Within r2SCAN+rVV10, a surface W atom (bonded to 10 W, and to 2 Cl of the adsorbate; 0.1 Å above the adsorbate-free surface's top heavy atom) beside the adsorbed product of the step WCl4* → WCl3* + Cl* (earlier: WCl5 dissociates at its bond to Cl) on pristine W(110) (coverage 0.88 per nm²) (remark: the product may have lower forms) is found to have a minimum W–W bond length of 2.73 angstrom, a maximum W–W bond length of 3.16 angstrom, a minimum W–Cl bond distance to the adsorbed species of 2.58 angstrom and a d_max(W–Cl) to the adsorbate of 2.61 angstrom.